{"compound": "hexagonal NiPtFe6", "space_group": "P-6m2, hexagonal", "method": "PBEsol", "remark": "doubtful: it relaxed to a cell whose proportions differ from the given one's by over 8%", "formation energy [eV/atom]": 0.05}
{"compound": "trigonal ordered W0.5Mo0.5STe", "space_group": "P3m1, trigonal", "system": "Sb_Te (next to 3 Mo), 1/8 substitution", "method": "PBE+D3(BJ)", "substitution energy [eV]": 0.90}
{"compound": "tetragonal NiPt2Fe", "space_group": "P4/mmm, tetragonal", "system": "v_Fe^×, vs. pure elements, 32 atoms/cell", "method": "r2SCAN", "remark": "doubtful: it includes the strain energy of another functional's geometry", "formation energy [eV]": 1.33}
{"compound": "Ga3AlAs2Sb2", "space_group": "P3m1", "system": "(11-20) surface, 8.4 Å film", "method": "SevenNet-0+D3(BJ) (machine-learned potential)", "surface energy [J/m2]": 0.60}
{"compound": "ordered BiSbTe2.5Se0.5", "system": "sheet", "method": "PW91", "remark": "doubtful", "electron affinity [eV]": 4.11}
{"compound": "rhombohedral B4N3P", "space_group": "R-3m, rhombohedral", "system": "sheet, number of layers: 2", "method": "LDA", "electron affinity [eV]": 3.50}
{"compound": "AgCrS2", "space_group": "R3m", "method": "r2SCAN", "net magnetic moment [μB/atom]": 0.75}
{"compound": "tetragonal SnZnAu2Te4", "space_group": "I-42m, tetragonal", "system": "Bi_Sn, 1/4 substitution", "method": "PBEsol", "substitution energy [eV]": 0.56}
{"compound": "orthorhombic ordered W0.5Mo0.5Se2", "space_group": "Pmmn, orthorhombic", "system": "sheet, number of layers: 2", "method": "PBE", "electron affinity [eV]": 3.85}
{"compound": "Pb2ZrTiO6", "space_group": "I4mm", "system": "neutral Zr interstitial, 30-atom cell", "method": "PBE", "calculated widest gap near the Fermi level [eV]": 0.392, "calculated gap between filled and empty levels [eV]": 0.392}
{"compound": "W2Se3S", "space_group": "Cm", "system": "sheet, 2 layers", "method": "r2SCAN+D3(BJ)", "remark": "doubtful", "ionization energy [eV]": 5.23}
{"compound": "cuprite Cu2O", "system": "v_O^×, 24-atom cell, O-rich growth conditions", "method": "PBE", "remark": "doubtful", "formation energy [eV]": 2.23}
{"compound": "triclinic ordered Zr0.5Ti0.5Si0.75Ge0.25", "space_group": "P1, triclinic", "system": "O_i^×, 32-atom host supercell", "method": "PBEsol", "largest shift of a host atom [Å]": 0.233}
{"compound": "(11-20)-oriented trigonal In2NP surface", "space_group": "P3m1, trigonal", "system": "3.9 Å thin film", "method": "PBE", "surface energy [J/m2]": 0.35}
{"compound": "(11-20)-oriented trigonal ordered Sn0.25Si0.75 surface", "space_group": "P3m1, trigonal", "system": "6.0 Å film with H-terminated surfaces", "method": "PBEsol", "ionization energy [eV]": 5.10}
{"compound": "LiF", "system": "O_F, 1/27 substitution", "method": "r2SCAN", "net spin moment of the cell [μB]": 1, "largest spin moment on one atom [μB]": 0.766}
{"compound": "tetragonal AuI", "space_group": "P42/ncm, tetragonal", "system": "sheet, number of layers: 2", "method": "rVV10", "electron affinity [eV]": 3.49}
{"compound": "TiAu4", "space_group": "I4/m", "system": "(110) surface, 9.1 Å film", "method": "r2SCAN", "density of states within about 0.2 eV of the Fermi level [states/eV per atom]": 0.671}
{"compound": "Pt3Mn", "system": "(111) film, roughly 9 angstroms thick", "method": "PBEsol", "density of states within about 0.2 eV of the Fermi level [states/eV per atom]": 0.989, "spin polarisation near the Fermi level [%]": 4.82, "largest spin moment on one atom [μB]": 3.916}
{"compound": "monoclinic ordered ZrS0.5SeTe0.5", "space_group": "Pm, monoclinic", "method": "PET-OMat-S (machine-learned potential)", "remark": "doubtful: it includes the strain energy of another functional's geometry", "formation energy [eV/atom]": -1.27}
{"compound": "pyrite-type RhTe2", "system": "As_Te, 1/16 substitution", "method": "r2SCAN", "lattice constant a [Å]": 6.468, "mean distance from the doped site to its 4 nearest neighbours [Å]": 2.620, "change in volume per atom [%]": -1.575}
{"compound": "γ′-AlCu3", "method": "SevenNet-0 (machine-learned potential)", "formation energy [eV/atom]": -0.20, "observed": "AlCu3 (phase not stated): formation enthalpy = -16.8 kcal/mol (298 K)"}
{"compound": "(010)-oriented monoclinic ordered Sc0.5In0.25Al0.25N surface", "space_group": "C2/m, monoclinic", "system": "6.4 Å thin film", "method": "PBE", "ionization energy [eV]": 3.92}
{"compound": "Cu5Al3", "space_group": "C2/m", "method": "PBEsol", "density of states within about 0.4 eV of the Fermi level [states/eV per atom]": 0.294}
{"compound": "rhombohedral Y2Se3", "space_group": "R-3m, rhombohedral", "system": "sheet, number of layers: 2", "method": "HSE03", "electron affinity [eV]": 4.56}
{"compound": "In5P2As2Sb", "space_group": "I-4m2", "method": "PET-MAD-S 1.6 (machine-learned potential)", "volume [Å³/atom]": 28.5}
{"compound": "tetragonal ordered Hf0.5Ti0.5VZn6", "space_group": "I4/mmm, tetragonal", "method": "PET-MAD-S 1.6 (machine-learned potential)", "volume [Å³/atom]": 14.3}
{"compound": "SrGe2", "space_group": "P-3m1", "system": "(11-20) surface, 4.1 Å film", "method": "r2SCAN", "ionization energy [eV]": 3.68}
{"compound": "(010)-oriented orthorhombic V2O5 surface", "space_group": "Pmmn, orthorhombic", "system": "5.8 Å thin film", "method": "PBE+U", "ionization energy [eV]": 6.34}
{"compound": "orthorhombic TiSiO4", "space_group": "Pmn21, orthorhombic", "method": "optB86b-vdW", "remark": "doubtful: it includes the strain energy of another functional's geometry", "formation energy [eV/atom]": -3.02}
{"compound": "orthorhombic SiCO4", "space_group": "C2221, orthorhombic", "system": "N_O (site 1 of 2), doped with 12.5% nitrogen", "method": "PBE", "calculated widest gap near the Fermi level [eV]": 4.733}
{"compound": "(11-20)-oriented trigonal Zn2BeS2Se surface", "space_group": "P3m1, trigonal", "system": "7.5 Å thin film", "method": "HSE06@PBE", "electron affinity [eV]": 2.94}